Computed values

| crystal | symmetry | theory | result |
|---|---|---|---|
| ReEu$_{2}$CaO$_{6}$ | P2$_{1}$/c, no. 14 | DFT-r2SCAN | ρ × λ (worst axis) 186 ×10⁻¹⁶ Ω m²; current spin polarisation P 100 % |
| Sr2MgAu4Ge3 | P-4m2 | DFT-r2SCAN | mean atomic volume 22 Å3/atom |